r²SCAN predicts that Sr₃Mg₂Ag₂Sb₄ in P-3m1 has an electron band mass of 0.30 m_0.